[r2SCAN+U] CuNi2(PO4)2 in P-1, No. 2: convex hull distance ΔE_hull = 14 meV/atom, D_calc = 4.33 g/cm^3
[r2SCAN meta-GGA] Ag8AlSn2 in P-1, 119Sn Mössbauer spectrum: Sn isomer shift relative to CaSnO3 or SnO2 = 2.14 mm/s, Sn quadrupole splitting = -0.10 mm/s